orthorhombic NiAl2O4 (Imma, no. 74) (start: r²SCAN) was studied in spin-polarised G₀W₀@r²SCAN (with r²SCAN+U's spin-orbit coupling added), where its r2SCAN+G0W0 band gap with SOC equals 5.35 eV, its CBM exchange splitting Δex (G₀W₀/r²SCAN + SOC) equals 0.00 eV and its spin-orbit-corrected offset of the lowest empty d level above EC in single-shot GW starting from r2SCAN equals 0.41 eV.